{"formula": "Co6Ge2SiZn3", "sg": "Cmmm", "xc": "MS2", "remark": "doubtful: it includes the strain energy of another functional's geometry", "ΔE_mix vs. P4/mmm Co2ZnSi and P4/mmm Co2ZnGe [meV per atom]": 7.734}